Computed values

When a free-standing 0.68 nm thick (112) film of NbAs (No. 109) (asymmetric slab of 6 atomic layers, ordered Cl adlayer (3.2 atoms/nm²) on the Nb-terminated top surface) is calculated with r²SCAN (remark: magnetic here, unlike the bulk, perhaps spuriously), the relaxed interlayer distance between layers 1 and 2 from the top is 0.148 Å, the relaxed interlayer distance between layers 2 and 3 from the top is 2.014 Å and the relaxed interlayer distance between layers 3 and 4 from the top is 0.372 Å. When a free-standing 0.59 nm thick (001) film of TaAs (No. 109) (asymmetric slab of 4 atomic layers, ordered H adlayer (8.4 atoms/nm²) on the Ta-terminated top surface) is calculated with r²SCAN (remark: magnetic here, unlike the bulk, perhaps spuriously), the relaxed interlayer distance between layers 1 and 2 from the top is 0.950 Å, the relaxed interlayer distance between layers 2 and 3 from the top is 1.958 Å and the relaxed interlayer distance between layers 3 and 4 from the top is 1.058 Å. When a free-standing 0.71 nm thick (0001) film of WC (No. 187) (5 atomic layers thick, W-terminated top and bottom, top side covered with 6.8 ordered H adatoms per nm²) is calculated with r²SCAN, the relaxed interlayer distance between layers 1 and 2 from the top is 1.360 Å, the relaxed interlayer distance between layers 2 and 3 from the top is 1.438 Å and the relaxed interlayer distance between layers 3 and 4 from the top is 1.434 Å. When a free-standing 0.55 nm thick (001) film of ZrSi2 (Cmcm) (3 atomic layers) is calculated with r²SCAN, the relaxed interlayer distance between layers 1 and 2 from the top is 1.807 Å and the relaxed interlayer distance between layers 2 and 3 from the top is 1.807 Å. When a free-standing 1.23 nm thick (100) film of Ni2Si (No. 62) (30 atomic planes thick, nickel outermost on each side, initially 0.63 Å from the nickel plane beneath) is calculated with r²SCAN, the relaxed interlayer distance between layers 1 and 2 from the top is 0.656 Å, the signed vertical separation of layers 2 and 3 from the top after relaxation (negative: layers swapped) is -0.008 Å and the signed vertical separation of layers 3 and 4 from the top after relaxation (negative: layers swapped) is -0.056 Å. When a free-standing 1.17 nm thick (10-10) film of Ru (No. 194) (ordered chlorine adlayer of 8.7 atoms per nm² on top of a slab of 10 atomic layers, each face cut at a plane of ruthenium 0.78 Å above the next plane) is calculated with r²SCAN (remark: magnetic here, unlike the bulk, perhaps spuriously), the relaxed interlayer distance between layers 1 and 2 from the top is 0.876 Å, the relaxed interlayer distance between layers 2 and 3 from the top is 1.492 Å and the relaxed interlayer distance between layers 3 and 4 from the top is 0.764 Å. We ran r²SCAN on a free-standing 4.88 nm thick (100) film of PtAl (No. 198) (40-atomic-layer slab, Al/Pt termination on both sides, each cut 0.92 Å above the adjacent Al/Pt layer) and found that its relaxed interlayer distance between layers 1 and 2 from the top is 0.731 Å, its relaxed interlayer distance between layers 2 and 3 from the top is 1.616 Å and its relaxed interlayer distance between layers 3 and 4 from the top is 0.858 Å. When a free-standing 0.71 nm thick (111) film of Au (No. 225) (thickness: 3 atomic layers, adsorbate: N (ordered, top side only), coverage: 6.8 atoms/nm²) is calculated with r²SCAN (remark: the adsorbed layer is unstable against desorbing as molecules), the relaxed interlayer distance between layers 1 and 2 from the top is 2.417 Å and the relaxed interlayer distance between layers 2 and 3 from the top is 2.379 Å.